{"formula": "CoNiV2P4", "sg": "P-3m1", "xc": "SevenNet-l3i5 (machine-learned potential)", "second-order elastic constant C44 [GPa]": 112.4, "νH": 0.341, "longitudinal wave velocity of the polycrystalline aggregate [km/s]": 7.213, "polycrystalline shear wave velocity [km/s]": 3.543, "Debye temperature from elastic constants [K]": 506.0}